| compound | system | theory | remark | thermochemical reaction threshold ΔE(0 K) [eV] |
|---|---|---|---|---|
| gas-phase ion-pair formation e⁻ + Ge(NMe2)4 → Ge(NMe2)3⁻ + NMe2⁺ (rearranged) + e⁻ | - | B2GP-PLYP-D3(BJ)//ωB97X-D3(BJ) | not checked against measurements | 7.13 |
| the gas-phase dissociative electron attachment e⁻ + Mn(NH2)(CO)3 → Mn(CO)3⁻ + NH2 | - | PBE0-D3(BJ)//ωB97X-D3(BJ) | not checked against measurements; the double hybrid and the other functionals disagree; a ground state's spin is unsure | 1.69 |
| the gas-phase dissociative electron attachment e⁻ + TeCl(NiPr2) → Te(NiPr2) + Cl⁻ | - | B2GP-PLYP-D3(BJ)//ωB97X-D3(BJ) | not checked against measurements | -0.85 |
| gas-phase ion-pair formation e⁻ + Pd(OH)(hfac) → Pd(hfac)⁺ + OH⁻ + e⁻ | hfac: hexafluoroacetylacetonato | r2SCAN-D4//ωB97X-D3(BJ) | not checked against measurements | 9.38 |